Simulation summary

Mg$_{2}$LiAlTe$_{4}$ [No. 121] / DFT (r2SCAN) / atomic volume 32.0 Å^3/atom
MgZn$_{5}$Se$_{2}$Te$_{4}$ [No. 156], +2.4% biaxial (0001) strain at constant perpendicular cell length / DFT (r2SCAN) / calculated lowest direct band-gap energy E$_{dir}$ 1.234 eV
VMoSiC$_{3}$ [No. 156] / mBEEF / DOS within ~0.2 eV of E$_{F}$ 0.461 states/eV per atom
Sn$_{5}$S$_{2}$SeTe$_{2}$ [No. 107], at a pressure of 2 GPa / DFT (r2SCAN) (remark: doubtful: the gap is so narrow that the bands may be crossed or inverted) / calculated lowest direct band-gap energy E$_{dir}$ 0.246 eV